Simulation summary

HSE06 + SOC predicts that p-type carriers in C4H7ClN2Na2O4S (space group Imma) has a Seebeck coefficient at 300 K (doping 1e+18 per cm³) of 655 μV/K, a Seebeck coefficient at 300 K (doping 1e+19 per cm³) of 457 μV/K, a Seebeck coefficient at 300 K (doping 1e+20 per cm³) of 259 μV/K and a Seebeck coefficient at 300 K (doping 1e+21 per cm³) of 66 μV/K.
HSE06 + SOC gives p-type carriers in AgMgInSe3 (space group Cm) a Seebeck coefficient at 300 K (doping 1e+18 per cm³) of 580 μV/K, a Seebeck coefficient at 300 K (doping 1e+19 per cm³) of 382 μV/K, a Seebeck coefficient at 300 K (doping 1e+20 per cm³) of 185 μV/K and a Seebeck coefficient at 300 K (doping 1e+21 per cm³) of 37 μV/K.
r2SCAN + SOC gives holes in Ca4P2Se (space group Fd-3m) a Seebeck coefficient at 300 K (doping 1e+18 per cm³) of 826 μV/K, a Seebeck coefficient at 300 K (doping 1e+19 per cm³) of 628 μV/K, a Seebeck coefficient at 300 K (doping 1e+20 per cm³) of 429 μV/K and a Seebeck coefficient at 300 K (doping 1e+21 per cm³) of 228 μV/K.
r2SCAN + SOC gives holes in CdZnSe2 (space group R3m) a Seebeck coefficient at 300 K (doping 1e+18 per cm³) of 430 μV/K, a Seebeck coefficient at 300 K (doping 1e+19 per cm³) of 247 μV/K, a Seebeck coefficient at 300 K (doping 1e+20 per cm³) of 123 μV/K and a Seebeck coefficient at 300 K (doping 1e+21 per cm³) of 45 μV/K.
HSE06 + SOC predicts that electrons in BaPtF6 (space group R-3m) has a Seebeck coefficient at 300 K (doping 1e+18 per cm³) of -699 μV/K, a Seebeck coefficient at 300 K (doping 1e+19 per cm³) of -503 μV/K, a Seebeck coefficient at 300 K (doping 1e+20 per cm³) of -322 μV/K and a Seebeck coefficient at 300 K (doping 1e+21 per cm³) of -185 μV/K.
HSE06 + SOC predicts that electrons in Cu3PO4 (space group I-42m) has a Seebeck coefficient at 300 K (doping 1e+18 per cm³) of -388 μV/K, a Seebeck coefficient at 300 K (doping 1e+19 per cm³) of -198 μV/K and a Seebeck coefficient at 300 K (doping 1e+20 per cm³) of -60 μV/K.
r2SCAN + SOC predicts that electrons in K2Na(NH2)3 (space group P42/m) has a Seebeck coefficient at 300 K (doping 1e+18 per cm³) of -400 μV/K, a Seebeck coefficient at 300 K (doping 1e+19 per cm³) of -210 μV/K and a Seebeck coefficient at 300 K (doping 1e+20 per cm³) of -68 μV/K.
HSE06 + SOC gives p-type carriers in Ca2Ga2O5 (space group Ima2) a Seebeck coefficient at 300 K (doping 1e+18 per cm³) of 596 μV/K, a Seebeck coefficient at 300 K (doping 1e+19 per cm³) of 398 μV/K, a Seebeck coefficient at 300 K (doping 1e+20 per cm³) of 201 μV/K and a Seebeck coefficient at 300 K (doping 1e+21 per cm³) of 40 μV/K.
r2SCAN + SOC predicts that conduction electrons in La2Zn6Ge3 (space group P-62m) (remark: The undoped crystal's own electrons and holes change the coefficient by 10 μV/K or more up to 10²¹ per cm³ at 300 K, up to 10²¹ at 600 K and up to 10²¹ at 900 K, and the second set's often at heavier doping and lower temperature too. Those values hang on the overlap, and on giving electrons and holes the same relaxation time. r2SCAN can close a real gap. HSE06 gives these bands no gap) has a Seebeck coefficient at 300 K (doping 1e+18 per cm³) of -38 μV/K, a Seebeck coefficient at 300 K (doping 1e+19 per cm³) of -38 μV/K, a Seebeck coefficient at 300 K (doping 1e+20 per cm³) of -39 μV/K and a Seebeck coefficient at 300 K (doping 1e+21 per cm³) of -22 μV/K.
r2SCAN + SOC gives conduction electrons in BaIr2B2 (space group I4/mmm) (remark: The undoped crystal's own electrons and holes change the coefficient by 10 μV/K or more up to 10²¹ per cm³ at 300 K, up to 10²¹ at 600 K and up to 10²¹ at 900 K, and the second set's often at heavier doping and lower temperature too. Those values, of which some even have their sign reversed, hang on the overlap, and on giving electrons and holes the same relaxation time. r2SCAN can close a real gap. HSE06 gives these bands no gap) a Seebeck coefficient at 300 K (doping 1e+18 per cm³) of 5 μV/K, a Seebeck coefficient at 300 K (doping 1e+19 per cm³) of 5 μV/K, a Seebeck coefficient at 300 K (doping 1e+20 per cm³) of 6 μV/K and a Seebeck coefficient at 300 K (doping 1e+21 per cm³) of 9 μV/K.
r2SCAN + SOC predicts that p-type carriers in Ruddlesden-Popper Sr2HfO4 (space group I4/mmm) has a Seebeck coefficient at 300 K (doping 1e+18 per cm³) of 674 μV/K, a Seebeck coefficient at 300 K (doping 1e+19 per cm³) of 476 μV/K, a Seebeck coefficient at 300 K (doping 1e+20 per cm³) of 285 μV/K and a Seebeck coefficient at 300 K (doping 1e+21 per cm³) of 126 μV/K.
r2SCAN + SOC predicts that electrons in Mg2Ta2O7 (space group P-1) has a Seebeck coefficient at 300 K (doping 1e+18 per cm³) of -615 μV/K, a Seebeck coefficient at 300 K (doping 1e+19 per cm³) of -418 μV/K, a Seebeck coefficient at 300 K (doping 1e+20 per cm³) of -235 μV/K and a Seebeck coefficient at 300 K (doping 1e+21 per cm³) of -106 μV/K.
r2SCAN + SOC gives p-type carriers in CaZnPb (space group P63mc) (remark: The undoped crystal's own electrons and holes change the coefficient by 10 μV/K or more up to 10²⁰ per cm³ at 300 K, up to 10²⁰ at 600 K and up to 10²¹ at 900 K, and the second set's often at heavier doping and lower temperature too. Those values, of which some even have their sign reversed, hang on the overlap, and on giving electrons and holes the same relaxation time. r2SCAN can close a real gap. HSE06 gives these bands no gap) a Seebeck coefficient at 300 K (doping 1e+18 per cm³) of -30 μV/K, a Seebeck coefficient at 300 K (doping 1e+19 per cm³) of -30 μV/K, a Seebeck coefficient at 300 K (doping 1e+20 per cm³) of -29 μV/K and a Seebeck coefficient at 300 K (doping 1e+21 per cm³) of 16 μV/K.
r2SCAN + SOC gives p-type carriers in Ag3Hg2In3Te8 (space group P-4) (remark: The undoped crystal's own electrons and holes change the coefficient by 10 μV/K or more up to 10¹⁸ per cm³ at 300 K, up to 10¹⁹ at 600 K and up to 10¹⁹ at 900 K, and the second set's often at heavier doping and lower temperature too. Those values, of which some even have their sign reversed, hang on the gap, and on giving electrons and holes the same relaxation time. r2SCAN usually makes a gap too narrow. HSE06 gives these bands a gap of 0.48 eV) a Seebeck coefficient at 300 K (doping 1e+18 per cm³) of 272 μV/K, a Seebeck coefficient at 300 K (doping 1e+19 per cm³) of 243 μV/K, a Seebeck coefficient at 300 K (doping 1e+20 per cm³) of 97 μV/K and a Seebeck coefficient at 300 K (doping 1e+21 per cm³) of 31 μV/K.
HSE06 + SOC gives p-type carriers in NaBaP (space group P-62m) a Seebeck coefficient at 300 K (doping 1e+18 per cm³) of 406 μV/K, a Seebeck coefficient at 300 K (doping 1e+19 per cm³) of 215 μV/K, a Seebeck coefficient at 300 K (doping 1e+20 per cm³) of 77 μV/K and a Seebeck coefficient at 300 K (doping 1e+21 per cm³) of 51 μV/K.
r2SCAN + SOC predicts that electrons in Sr2La2MgTi3O12 (space group P1) has a Seebeck coefficient at 300 K (doping 1e+18 per cm³) of -566 μV/K, a Seebeck coefficient at 300 K (doping 1e+19 per cm³) of -368 μV/K, a Seebeck coefficient at 300 K (doping 1e+20 per cm³) of -170 μV/K and a Seebeck coefficient at 300 K (doping 1e+21 per cm³) of -27 μV/K.
r2SCAN + SOC predicts that p-type carriers in CuAlTeSe (space group I212121) (remark: The undoped crystal's own electrons and holes change the coefficient by 10 μV/K or more up to 10¹⁸ per cm³ at 900 K, and the second set's often at heavier doping and lower temperature too. Those values hang on the gap, and on giving electrons and holes the same relaxation time. r2SCAN usually makes a gap too narrow. HSE06 gives these bands a gap of 1.70 eV) has a Seebeck coefficient at 300 K (doping 1e+18 per cm³) of 497 μV/K, a Seebeck coefficient at 300 K (doping 1e+19 per cm³) of 307 μV/K, a Seebeck coefficient at 300 K (doping 1e+20 per cm³) of 148 μV/K and a Seebeck coefficient at 300 K (doping 1e+21 per cm³) of 75 μV/K.
HSE06 + SOC predicts that holes in ThOSe (space group P4/nmm) has a Seebeck coefficient at 300 K (doping 1e+18 per cm³) of 374 μV/K, a Seebeck coefficient at 300 K (doping 1e+19 per cm³) of 189 μV/K, a Seebeck coefficient at 300 K (doping 1e+20 per cm³) of 78 μV/K and a Seebeck coefficient at 300 K (doping 1e+21 per cm³) of 27 μV/K.
r2SCAN + SOC gives conduction electrons in CaVSbO6 (space group P-31c) a Seebeck coefficient at 300 K (doping 1e+18 per cm³) of -586 μV/K, a Seebeck coefficient at 300 K (doping 1e+19 per cm³) of -389 μV/K, a Seebeck coefficient at 300 K (doping 1e+20 per cm³) of -202 μV/K and a Seebeck coefficient at 300 K (doping 1e+21 per cm³) of -49 μV/K.
HSE06 + SOC gives p-type carriers in Ge2SeS3 (space group Cm) a Seebeck coefficient at 300 K (doping 1e+18 per cm³) of 666 μV/K, a Seebeck coefficient at 300 K (doping 1e+19 per cm³) of 468 μV/K, a Seebeck coefficient at 300 K (doping 1e+20 per cm³) of 276 μV/K and a Seebeck coefficient at 300 K (doping 1e+21 per cm³) of 111 μV/K.
r2SCAN + SOC predicts that conduction electrons in Tm(OH)2Cl (space group P21/m) has a Seebeck coefficient at 300 K (doping 1e+18 per cm³) of -500 μV/K, a Seebeck coefficient at 300 K (doping 1e+19 per cm³) of -304 μV/K, a Seebeck coefficient at 300 K (doping 1e+20 per cm³) of -130 μV/K and a Seebeck coefficient at 300 K (doping 1e+21 per cm³) of -40 μV/K.
r2SCAN + SOC gives holes in Mg3Sb2 (space group P-3m1) (remark: The undoped crystal's own electrons and holes change the coefficient by 10 μV/K or more up to 10¹⁸ per cm³ at 600 K and up to 10¹⁹ at 900 K, and the second set's often at heavier doping and lower temperature too. Those values, of which some even have their sign reversed, hang on the gap, and on giving electrons and holes the same relaxation time. r2SCAN usually makes a gap too narrow. HSE06 gives these bands a gap of 0.48 eV) a Seebeck coefficient at 300 K (doping 1e+18 per cm³) of 379 μV/K, a Seebeck coefficient at 300 K (doping 1e+19 per cm³) of 194 μV/K, a Seebeck coefficient at 300 K (doping 1e+20 per cm³) of 62 μV/K and a Seebeck coefficient at 300 K (doping 1e+21 per cm³) of 27 μV/K.
r2SCAN + SOC gives electrons in AgSnSeF (space group P4/nmm) (remark: The undoped crystal's own electrons and holes change the coefficient by 10 μV/K or more up to 10¹⁸ per cm³ at 900 K, and the second set's often at heavier doping and lower temperature too. Those values hang on the gap, and on giving electrons and holes the same relaxation time. r2SCAN usually makes a gap too narrow. HSE06 gives these bands a gap of 1.60 eV) a Seebeck coefficient at 300 K (doping 1e+18 per cm³) of -545 μV/K, a Seebeck coefficient at 300 K (doping 1e+19 per cm³) of -356 μV/K, a Seebeck coefficient at 300 K (doping 1e+20 per cm³) of -208 μV/K and a Seebeck coefficient at 300 K (doping 1e+21 per cm³) of -71 μV/K.
HSE06 + SOC gives p-type carriers in galena (PbS) a Seebeck coefficient at 300 K (doping 1e+18 per cm³) of 309 μV/K, a Seebeck coefficient at 300 K (doping 1e+19 per cm³) of 140 μV/K and a Seebeck coefficient at 300 K (doping 1e+20 per cm³) of 51 μV/K.